DFT results

tetragonal PdO [P42/mmc, tetragonal], F_i^×, 32-atom supercell, O-rich conditions by r²SCAN+D3(BJ)-ATM -> E_form -0.03 eV